First-principles data

TeS2 (P-3m1) by r²SCAN+D4 -> mass per unit volume 4.29 g/cc, energy relative to the most stable decomposition products 95 meV/atom
Zn2Fe3In6VO18 (P-62m, #189) by r²SCAN+U -> volume per atom 11.8 Å3/atom